Simulation summary

TaNbWMo (F-43m) | AM05 | DOS within ~0.2 eV of EF 0.599 states/eV per atom | ⟨vF⟩ 7.784 10⁵ m/s
orthorhombic K5H4Br (Immm) | LDA (remark: doubtful: it includes the strain energy of another functional's geometry) | enthalpy of formation -0.60 eV atom⁻¹
Ta6CN5 (R32) | r²SCAN | electrical resistivity at 300 K 28.2 μΩ-cm
orthorhombic TaMo5 (Cmmm), under biaxial strain of +2% in the (001) plane | GGA-PBEsol | minimum optical phonon frequency ω_min at the Γ point (imaginary modes negative) 155.4 cm⁻¹